{"formula": "Ga7AlAs8", "sg": "F-43m", "case": "Si interstitial, alloy with an ordered atomic arrangement", "xc": "DD-RSH-CAM", "remark": "the guest may have taken a host atom's site", "d_NN(Si–As) at q = +4 [Å]": 2.36}